| Compound | Space group | Case | Method | Remark | Result |
|---|---|---|---|---|---|
| C2Ge3Pb | P3m1, no. 156 | - | SG4 | doubtful | density of states within about 0.2 eV of the Fermi energy 0.165 states/eV per atom |
| NTi2Zn | R-3m, no. 166 | uniaxial [1-100] strain of +2.4%, laterally clamped | DFT (PBEsol) | - | density of states within about 0.2 eV of the Fermi energy 0.679 states/eV per atom; average vF 2.767 10⁵ m/s; strain energy 6.240 meV per atom; axial stress under uniaxial loading (tensile positive) 6.521 GPa |